First-principles data

compound	symmetry	functional	remark	result
Nb$_3$Cr$_2$O$_{10}$	P4$_2$/mnm	r²SCAN+U	-	maximum spin polarization of the current over all directions 0.00 %; largest altermagnetic band splitting 0.00 eV; average altermagnetic spin splitting 0.000 eV; E(lowest non-altermagnetic order) − E(lowest altermagnetic order) -0.7 meV per magnetic atom
Nb$_3$CaO$_6$	Immm	r2SCAN	not an altermagnet	maximum spin polarization of the current over all directions 0.00 %; largest altermagnetic band splitting 0.00 eV; average altermagnetic spin splitting 0.000 eV
RuGd$_3$O$_7$	Cmc2$_1$	r2SCAN	not an altermagnet	maximum spin polarization of the current over all directions 0.00 %; largest altermagnetic band splitting 0.00 eV; average altermagnetic spin splitting 0.000 eV
NiFeEr$_2$C$_2$	P4$_2$/mmc	r2SCAN	-	maximum spin polarization of the current over all directions 62 %; largest altermagnetic band splitting 0.88 eV; average altermagnetic spin splitting 0.115 eV; E(lowest non-altermagnetic order) − E(lowest altermagnetic order) 5.2 meV per magnetic atom